With a learned potential, Reuss's bound at 300 K, on a structure that the potential relaxed and DFT didn't, we obtain for Ir2Si3Te3 (R-3) a MLFF Reuss bound on the bulk modulus at T = 300 K of 122.0 GPa.
With a learned potential, Reuss's bound at 300 K, on a structure that the potential relaxed and DFT didn't, we obtain for La₄Mo₆O₁₉ (I23) a MLFF Reuss bound on the bulk modulus at T = 300 K of 123.5 GPa.
Calculations on B3 AlSb with a learned potential, Reuss's bound at 300 K, on a structure that the potential relaxed and DFT didn't yield a MLFF Reuss bound on the bulk modulus at T = 300 K of 58.1 GPa. As measured, it has a bulk modulus of 57 GPa (zincblende, EDXD).
With a learned potential, Reuss's bound at 300 K, on a structure that the potential relaxed and DFT didn't, we obtain for LaBO₃ (P2₁/m) a MLFF Reuss bound on the bulk modulus at T = 300 K of 100.5 GPa.